- clean RuAl(110) surface, surface Ru atom (bonded to H, 6 Al and 4 Ru; level with the adsorbate-free surface's top heavy atom) beside intact adsorbed dicobalt hexacarbonyl tert-butylacetylene, coverage 1.00 per nm²: PBEsol ΔSCF on r2SCAN+rVV10 geometries (remark: its lab check passed, but had no case like this; partly dissociated, with a bond stretched by over 18%; its calibration, in a metal, may not carry over; at best metastable, as a reacted form is lower) core-level Ru 3d5/2 binding energy (from the Fermi level, calibrated to one measured line) 278.60 eV
- uncovered (0001) face of ruthenium, Ru atom (in C7H9Ru; bonded to 5 C, and to 3 Ru of the surface) of the adsorbed product of the step Ru(EtCp)2 → Ru(EtCp)* + EtCp*, coverage 0.99 per nm²: PBEsol ΔSCF on r2SCAN+rVV10 geometries (remark: its lab check passed, but had no case like this; the product may have lower forms; less sure for a transition metal in a compound) core-level Ru 3d5/2 binding energy (from the Fermi level, calibrated to one measured line) 279.75 eV, core-level Ru 3d5/2 binding-energy shift (relative to the substrate's own line) -0.24 eV
- uncovered (111) face of iridium, Ru atom (in C7H9Ru; bonded to 5 C, and to 4 Ir of the surface) of the adsorbed product of the step Ru(EtCp)2 → Ru(EtCp)* + EtCp*, coverage 0.98 per nm²: r2SCAN ΔSCF on r2SCAN+rVV10 geometries (remark: its lab check passed, but had no case like this; its calibration, in a metal, may not carry over; the product may have lower forms; less sure for a transition metal in a compound) core-level Ru 3d5/2 binding energy (from the Fermi level, calibrated to one measured line) 279.70 eV